{"formula": "In2Pd3Mn", "sg": "P4/mmm", "xc": "r²SCAN", "D(EF) [per eV per atom]": 0.37}
{"formula": "Pd5CaP2", "sg": "Immm", "xc": "r²SCAN", "volume-normalized absorption cross section of a small nanosphere in water (400–700 nm) [μm²/μm³]": 22, "volume-normalized absorption cross section of a small nanosphere in water (700–1350 nm) [μm²/μm³]": 7.6}
{"formula": "Ru2MoNb3", "sg": "Cmmm", "xc": "r²SCAN", "minimum Nb–Mo interatomic distance [Å]": 2.72, "minimum Nb–Ru interatomic distance [Å]": 2.75}
{"formula": "Mn5MoTi4", "sg": "P4/mmm", "xc": "r²SCAN", "electron occupation of the 3d subshell per titanium atom": 3.0, "DOS-weighted average of E − EF over occupied Ti 3d states [eV]": -1.79, "electron occupation of the 4d subshell per molybdenum atom": 5.3, "DOS-weighted average of E − EF over occupied Mo 4d states [eV]": -3.13, "electron occupation of the 3d subshell per manganese atom": 5.9, "DOS-weighted average of E − EF over occupied Mn 3d states [eV]": -1.80}
{"formula": "Ba3Ir4Si16", "sg": "I4/mmm", "xc": "r²SCAN", "cell volume per atom [Å³/atom]": 19}
{"formula": "Sn4AuSb", "sg": "Cmcm", "xc": "r²SCAN", "average Bader volume per Au atom [Å³]": 25.3, "average Bader volume per Sn atom [Å³]": 26.1, "average Bader volume per Sb atom [Å³]": 28.8}
{"formula": "Ba3Rh6PtB2", "sg": "R-3m", "xc": "r²SCAN", "unscreened Drude ħω_p [eV]": 3.21, "minimum unscreened plasma energy over polarizations [eV]": 3.03, "energy of the lowest plasmon mode [eV]": 11.20, "LSPR quality factor −ε′/ε″ (λ = 633 nm)": 0.11, "solar absorptance at zero transmittance [%]": 43, "visible light transmission (VLT) through a 10 nm film [%]": 33}
{"formula": "YCa", "sg": "P4/nmm", "xc": "r²SCAN", "nearest-neighbour Y–Y distance [Å]": 3.48, "minimum Ca–Y interatomic distance [Å]": 3.79}
{"formula": "Pt2Rh4V", "sg": "C2/m", "xc": "r²SCAN", "plasma energy ħω_p [eV]": 4.03, "RMS Fermi velocity [×10⁵ m/s]": 3.18, "bulk resistivity × electron mean free path [×10⁻¹⁶ Ω m²]": 10.7, "smallest principal plasma frequency [eV]": 3.53, "max. plasma freq. [eV]": 4.34, "ρ0λ along the best axis [×10⁻¹⁶ Ω m²]": 9.35}
{"formula": "KLi2PaBr8", "sg": "C2/m", "xc": "r²SCAN+rVV10", "E_hull [meV atom⁻¹]": 75, "cohesive energy per atom [eV/atom]": 3.54, "crystallographic density Dx [g cm⁻³]": 3.83, "spin-orbit-corrected formation energy per atom [eV/atom]": -1.641}
{"formula": "SrNiPtGa2", "sg": "P4/nmm", "xc": "r²SCAN", "volume-normalized absorption cross section of a small nanosphere in water (400–700 nm) [μm²/μm³]": 26, "volume-normalized absorption cross section of a small nanosphere in water (700–1350 nm) [μm²/μm³]": 4.9}
{"formula": "Mo2V3Nb", "sg": "P4/mmm", "xc": "r²SCAN", "average Bader volume per Nb atom [Å³]": 17.6, "average Bader volume per V atom [Å³]": 11.5, "average Bader volume per Mo atom [Å³]": 18.1}